Calculated properties

According to MACE-MPA-0 (machine-learned potential), ZrNbMoRu (F-43m) has a K$_0$ of 223 GPa.
At the SevenNet-l3i5 (machine-learned potential) level, In$_2$Ca$_2$I$_3$Cl$_3$ (Cm) shows a K$_0$ of 11 GPa.
At the DFT (PBEsol) level, GaIn$_5$P$_4$As$_2$ (P3m1) shows a K$_0$ of 64 GPa.
At the DFT (PBEsol) level, AlPdTiLi (F$\bar{4}$3m) shows a K$_0$ of 126 GPa.
At the PET-MAD-S 1.6 (machine-learned potential) level, SnCuNa$_2$Cl$_6$ (R3) shows a K$_0$ of 34 GPa.
At the DFT (PBEsol) level, Hf$_2$N$_2$Te (Immm) shows a K$_0$ of 125 GPa.
In experiments on CuBr (F-43m), the bulk modulus is 39 GPa (zincblende). At the DFT (PBEsol) level, gamma-CuBr (F$\bar{4}$3m) shows a K$_0$ of 54 GPa.
According to GFN1-xTB (tight binding), SnSi5 (I-4m2) has a K$_0$ of 81 GPa.
At the PET-OMat-S (machine-learned potential) level, AlGa$_2$P$_2$As (I$\bar{4}$m2) shows a K$_0$ of 72 GPa.
According to PET-OMAD-S (machine-learned potential), Ga$_2$CuPd$_4$Y (P4/mmm) has a K$_0$ of 136 GPa.
According to MACE-MPA-0 (machine-learned potential), Ag$_2$KCsO$_4$ (C2) has a K$_0$ of 23 GPa.
At the MACE-MPA-0 (machine-learned potential) level, In$_2$GaB$_2$As$_5$ (Cm) shows a K$_0$ of 66 GPa.